DFT results

| Formula | Symmetry | Method | ΔEf [eV per atom] |
|---|---|---|---|
| MoZr5N6 | #12 | DFT-r2SCAN | -1.66 |
| orthorhombic MgLiN | - | r²SCAN+rVV10 | -0.81 |